DFT results

Crystal & Space group & Theory & Calculated band gap [eV] \\
\hline
In$_2$GaSiS$_3$ & P$\bar{3}$m1, #164 & HSE06+D3 & 1.59 \\